DFT results

CH₃CHC(C)O* + O* -> CH₂CHC(C)O* + OH* on Ru (101̄5) by rev-vdW-DF2 => transition-state C–H bond length for the bond being broken 1.43 Å, TS H···O distance (bond formation) 1.38 Å, abs(ν_imag) at the TS, rigid slab 1498 cm^-1, Q_ads^TS (Bader, net) -1.66 e, ZPE(TS) − ZPE(reactant state) -0.15 eV